Calculated properties

When the reaction of HBr with In(OH)₂(H₂O)–PH₂ (model compound for InP) that cleaves the In–P linkage in aqueous solution (3 further explicit waters, etchant at 1 mol/L, its parts already together, a path on which the metal first binds the new group) is calculated with r²SCAN-D4/SMD//B3LYP-D4 (remark: this method missed its lab check; a lower path may exist; the metal has fewer neighbors than in many solids, so may react far more easily than its film; the metal may hold too few waters; ωB97M-V's barriers on metals are below measured ones), the maximum Gibbs energy rise from the reactants or any minimum to a later transition state at 25 °C is 117.6 kJ mol⁻¹ and the common logarithm of the transition-state theory (TST) rate per bond per second with 1 molar pre-associated etchant at 25 °C is -7.8.

We ran HSE06 on r²SCAN geometries on an O atom (bonded to 1 In, 1 Ga and 1 Zn; 2.52 Å from the defect) at interstitial H (charge +1; as a hydroxyl; nearest metals Ga at 2.3 Å, Zn at 2.5 Å, Zn at 2.5 Å, In at 2.6 Å and Zn at 2.7 Å) in a-InGaZnO₄ (remark: such values missed their lab check; a learned potential made the glass) and found that its electric quadrupole coupling constant C_Q of the O-17 nucleus is 5.37 MHz.

When intact adsorbed AsH3 on clean Si-Co-Si trilayer-terminated CoSi₂(111) (coverage 0.91 per nm²) is calculated with r²SCAN on r²SCAN+rVV10 geometries, the work function of the adsorbate-covered surface is 4.65 eV.

When an Ir self-interstitial in orthorhombic IrSi in Pnma, no. 62 is calculated with r²SCAN (remark: this method missed its lab check on diffusion in compounds; the perfect crystal would probably distort at 0 K; the crystal distorts easily, so it may depend on the cell; may not be converged with the cell's size), the Q_b (formation plus migration), stoichiometric composition at 300 °C is 3.78 eV.

When a Zn atom (bonded to 4 O; 2.55 Å from the defect) at interstitial H (charge -1; as a hydroxyl; nearest metals Zn at 2.4 Å, Zn at 2.5 Å, In at 2.8 Å, In at 2.9 Å and In at 2.9 Å) in amorphous indium gallium zinc oxide with an atomic ratio of In:Ga:Zn = 2:2:1 is calculated with LAK on r²SCAN geometries (remark: such values missed their lab check; a learned potential made the glass; metals trap two of the electrons, and in HSE06 such forms are almost never as stable as charge +1; includes a lasting rearrangement of the glass), the ⁶⁷Zn NQCC (C_Q) is 34.9 MHz.

We ran PBE0-D3(BJ)/SMD//B3LYP-D4 on the aqueous cleavage of the Si-O bond of Si(CH3)2-O in the ring Si(CH3)2O(SiH2O)2 (a cluster model of a low-k organosilicate) by F⁻ (3 further explicit waters, etchant at 1 mol/L, associative path) (remark: this method missed its lab check) and found that its maximum Gibbs energy rise from the reactants or any minimum to a later transition state at 25 °C is 71.1 kJ mol⁻¹ and its per-bond log10 TST rate (rate in s⁻¹) for 1 M etchant at T = 25 °C is 0.3.

When cubic Ir in Fm3̄m, no. 225 (in tension along [221], other stresses relaxed) is calculated with r²SCAN, the volume change at 1% tensile strain is 0.6 %, the volume change at 2.5% tensile strain is 1.4 % and the volume change at 5% tensile strain is 2.9 %.

When the reaction In (adatom) + Sb (top layer) → In (top layer) + Sb (adatom) (an adatom's exchange into the top layer) on clean Si(001)-(2×1) surface with Sb as the topmost atomic layer (2.36 nm² cell) is calculated with r²SCAN+rVV10 (remark: not checked against measurements; its electronic state is in doubt), the E_a is 1.14 eV and the reverse barrier relative to an intermediate state is 0.51 eV.

When an inhibitor layer of pivalic acid (bound by tBuCOOH + OH* → C5H9O2* + H2O) on a-HfO₂ (6.7 OH/nm²) (1.19 nm² cell, 0.8 molecules per nm²) is calculated with r²SCAN+rVV10 (remark: one patch of a glass that a learned potential made), the HOMO level of the slab relative to vacuum is -5.32 eV and the LUMO energy of the slab relative to the vacuum level is -0.95 eV.

When polar orthorhombic (Pca21) Hf₀.₅Zr₀.₅O₂ with Mg on 3.12% of the cation sites and compensating vacancies on 1.56% of the O sites ((001) film at 0% biaxial strain, one quasi-random Zr16Hf15MgO63 cell, uniform polarization reversal with the polar and spacer layers swapping roles) is calculated with r²SCAN+rVV10, the volume per cation site (TS) is 33.48 Å3 and the computed band gap E_g (at the transition state) is 4.48 eV.

When BH₂OH adsorbed on the Mo (321) facet is calculated with r²SCAN+rVV10//rev-vdW-DF2 (remark: the same calculation in rev-vdW-DF2 missed its lab check on binding energies), the Gibbs free energy change on adsorption (harmonic) at 200 °C and 10 Pa is -1.10 eV, the Gibbs free energy change on adsorption (harmonic) at 300 °C and 10 Pa is -0.83 eV and the Gibbs free energy change on adsorption (harmonic) at 400 °C and 10 Pa is -0.57 eV.

When the gas-phase dissociation Ge(allyl)Me3 → GeMe3 + allyl is calculated with ωB97M-V//ωB97X-D3(BJ) (remark: not checked against measurements), the 0 K bond dissociation energy is 2.78 eV.

When an epitaxial Ag film lattice-matched in plane to the bare ZrN(100) substrate is calculated with rev-vdW-DF2 (remark: the same calculation in r2SCAN+rVV10 missed its lab check on wetting), the per-atom energy of deposited monolayer 1 relative to the unstrained bulk metal (negative if the film wets the substrate) is 0.56 eV, the ΔE_f (ML 2) per atom vs. unstrained bulk metal is -0.05 eV, the ΔE_f (ML 3) per atom vs. unstrained bulk metal is -0.05 eV, the change in surface energy on adding the first monolayer, relative to the bulk metal is 0.85 J m-2 and the E_b per atom at 1 ML vs. free atoms (positive = bound) is 2.21 eV.

We ran PBEsol on r²SCAN geometries on P_Te at the (111) intrinsic stacking fault in cubic CdTe in F4̄3m, no. 216 (charge -1) (remark: not checked against measurements) and found that its dopant segregation energy at the site closest to the fault plane, taken from the side of the polar fault with the lower dopant energy, negative values meaning segregation is favored is 0.030 eV and its minimum segregation energy over sites near the planar fault, for the side of the polar fault on which the defect has the lower energy, negative if bound to the fault is 0.011 eV.

When the initial uptake of Si2Cl6 after the inhibitor (dimethylamino)trimethylsilane (100 Pa; a layer with a one-molecule gap in each cell wherever it stays) on (100)-oriented Si substrate (2×1, every dimer atom bonded to one H) relative to an amorphous SiO₂ substrate (4.1 OH/nm²) (precursor at 10 Pa) is calculated with transition-state theory on ωB97M-V//r²SCAN+rVV10 (no better than guessing on published processes) (remark: r2SCAN+rVV10 missed its lab check on sticking probabilities; first steps on ideal surfaces, not a film's selectivity; one patch of a glass that a learned potential made; the limits are for a further step that takes 1 s or no time; the slab has a lower form; this approach missed its lab check on selectivity), the lower-bound log10 uptake selectivity (rate on H-terminated Si over rate on SiO₂) at 250 °C is -6.9 and the upper bound on log₁₀[r_uptake(H-terminated Si)/r_uptake(SiO₂)] at T = 250 °C is -3.6.

We ran transition-state theory on r²SCAN+rVV10 (no better than guessing on published processes) on the initial uptake of HfI4 after the inhibitor trimethoxy(propyl)silane (100 Pa; a layer with a one-molecule gap in each cell wherever it stays) on bare copper(111) versus amorphous SiO₂, OH coverage 4.1 nm⁻² (precursor at 10 Pa) (remark: this method missed its lab check on sticking probabilities; first steps on ideal surfaces, not a film's selectivity; one patch of a glass that a learned potential made; the reference surface relaxed to a lower form; the slab has a lower form; this approach missed its lab check on selectivity; uptake on Cu(111) may be too high) and found that its log10 of the uptake selectivity for Cu(111) over SiO₂ (ratio of rates) at 150 °C is 0.0, its log10 of the uptake selectivity for Cu(111) over SiO₂ (ratio of rates) at 250 °C is 0.0 and its log10 of the uptake selectivity for Cu(111) over SiO₂ (ratio of rates) at 350 °C is 0.0.

When tetragonal BaMg₂Sn₂ in P4/nmm, no. 129 (r2SCAN structure) is calculated with LAK, the average carrier speed at the Fermi level is 9.44 ×10⁵ m/s.

We ran r²SCAN+rVV10 on polar orthorhombic (Pca21) ZrO₂ with Sc on 6.25% of the cation sites and compensating vacancies on 1.56% of the O sites ((111) film at 0% biaxial strain, one quasi-random Zr30Sc2O63 cell, uniform polarization reversal with the polar and spacer layers swapping roles) (remark: this method missed its lab check; real films switch at far lower fields) and found that its intrinsic coercive field from the maximum slope of the switching path, forward is 8.5 MV/cm and its intrinsic E_c from the steepest slope of the path (backward) is 7.3 MV/cm.

We ran rev-vdW-DF2 on Si in place of one Al atom 2.2 Å below the Al/Rh-terminated RhAl(110) surface (remark: this method missed its lab check on pure metals) and found that its substitutional formation energy E_form (Si supplied by solid silicon, Al removed to solid aluminum) is 0.48 eV and its E_seg (vs. equivalent site 4.3 Å deep, negative when this site is preferred) is -0.27 eV.

We ran RPBE//rev-vdW-DF2 on TiH(ads) on TiN(100) with N/Ti termination (remark: the same calculation in rev-vdW-DF2 missed its lab check) and found that its formation energy relative to Ti(s) and H₂(g) is 1.79 eV.

We ran r²SCAN on interstitial H near the interface of SiO2 on Si0.75Ge0.25(110) strained to Si (0.6 Å into the Si0.75Ge0.25 from interface 2, bonded to 2 Si at charge +1, bonded to 1 Si at charge -1, Fermi level at the VBM of Si0.75Ge0.25, against H2 molecules) (remark: one site in one model; not checked against measurements) and found that its ΔH_f (q = +1) is 1.07 eV, its ΔH_f (q = 0) is 1.40 eV and its ΔH_f (q = -1) is 1.47 eV.

When an In atom (neighbours O at 2.12, 2.15, 2.16, 2.22, 2.38 and 2.63 Å; nearest metal Ga at 3.00 Å; 2.86 Å from the defect) at an O vacancy (charge +2; the missing O was bonded to 3 In; nearest metals In at 2.4 Å, In at 2.6 Å, In at 2.9 Å, In at 2.9 Å and Zn at 3.2 Å) in amorphous indium gallium zinc oxide with an atomic ratio of In:Ga:Zn = 10:1:1 is calculated with HSE06 on r²SCAN geometries (remark: such values missed their lab check, which had only other elements; a learned potential made the glass; the sign means little, as η is near 1), the quadrupole coupling constant C_Q of ¹¹⁵In is -205 MHz and the electric-field-gradient (EFG) asymmetry η is 0.93.

When Rh(acac)(CO)* on the Rh(211) surface (acac: acetylacetonate) is calculated with rev-vdW-DF2 (remark: this method missed its lab check), the energy of formation from Rh(s), CH₄(g), H₂O(g) and H₂(g) is 4.77 eV.

We ran RPBE on Bi3/W(110) (lowest form found, unreacted with the surface) (remark: the same calculation in r2SCAN+rVV10 missed its lab check) and found that its binding energy per atom relative to isolated adatoms (positive = bound) is -0.10 eV, its detachment energy of one atom to an isolated adatom is -0.17 eV and its energy released per atom on forming the adsorbed cluster from free gas-phase atoms (positive if exothermic) is 3.67 eV.